| Crystal | Symmetry | Case | Method | Remark | Ionization energy [eV] |
|---|---|---|---|---|---|
| orthorhombic CsAlCl$_4$(100) surface | No. 62 | 17.5 Å film | r2SCAN+rVV10 | - | 7.17 |
| orthorhombic ordered Hg$_{0.6}$Zn$_{0.4}$Te(100) surface | No. 44 | 4.5 Å film | HSE06 hybrid DFT | - | 5.61 |
| monoclinic CsRb$_2$LaF$_6$(010) surface | No. 12 | 10.5 Å film | HSE06 hybrid DFT | - | 8.38 |
| AuAlClBr3 | - | I substituting for Br (site 2 of 3) in a sheet, 1 in 18 | HSEsol | doubtful | 7.57 |
| PbSnSTe | Cm | (010) surface, 6.4 Å film | DFT (PBEsol) | - | 4.37 |
| orthorhombic SrCaHgAs$_2$(110) surface | No. 36 | 12.7 Å film | DFT (PBEsol) | - | 3.15 |
| Zn3SeTe2 | P63mc | (10-10) surface, 3.6 Å film | HSE12 | - | 6.07 |
| antifluorite Mg2Ge | Fm-3m | (111) surface, 14.7 Å film | DFT (PBEsol) | - | 3.30 |
| tetragonal ordered ZnS$_{0.8}$Se$_{0.2}$(100) surface | No. 119 | 3.8 Å film | PBEsol+D3(BJ) | - | 6.03 |
| monoclinic ordered Zr$_{0.5}$Ti$_{0.5}$SSe | No. 10 | sheet, 1 layer | r2SCAN+D3(BJ) | - | 5.81 |
| cubic KNa$_2$Sb(110) surface | No. 225 | 5.4 Å film | DFT (PBEsol) | - | 2.66 |
| Ge$_2$Si$_{10}$H$_3$ | - | sheet, with Cl for the outermost H | sX-LDA | - | 6.15 |
| ordered In$_{0.5}$Ga$_{0.5}$S$_{0.5}$Te$_{0.5}$ | - | sheet | HISS | doubtful | 5.83 |
| tetragonal AuGaSe$_2$(101) surface | No. 121 | 5.1 Å film | HSE06 hybrid DFT | - | 6.41 |
| hexagonal SrCuBi(11$\bar{2}$0) surface | No. 194 | 6.9 Å film | HSE06 hybrid DFT | - | 4.02 |
| CdHg4S5 | Cm | (010) surface, 4.2 Å film | DFT (PBEsol) | - | 5.59 |
| trigonal ordered In$_{0.25}$Al$_{0.75}$As$_{0.75}$Sb$_{0.25}$(11$\bar{2}$0) surface | No. 156 | 6.2 Å film | N12-SX | - | 5.41 |
| ZrSn3S7Se | Pm | sheet, 1 layer | DFT-LDA | - | 6.30 |
| monoclinic ordered WS$_{1.4}$Se$_{0.6}$ | No. 8 | sheet, 2 layers | TM | doubtful | 5.07 |
| monoclinic Ba$_5$Bi$_2$O$_2$(010) surface | No. 12 | 8.3 Å film | HISS | - | 2.43 |
| tetragonal ordered Cd$_{0.2}$Zn$_{0.8}$Te(100) surface | No. 82 | 19.4 Å film | r2SCAN meta-GGA | - | 5.49 |
| tetragonal AgPbSeF(100) surface | No. 129 | 4.1 Å film | DFT (PBEsol) | - | 4.71 |
| monoclinic Hf$_2$ZrSnS$_8$ | No. 6 | sheet, 2 layers | HSE03 | - | 7.03 |
| monoclinic CdClI | No. 11 | sheet, 1 layer | MVS | - | 7.09 |